With PBEsol, we obtain for BaSe₂S [P4̄2₁m] (-2% uniaxial strain along [100]) a frequency of the lowest Γ-point optical mode (negative values denote imaginary frequencies) of 63.96 cm-1.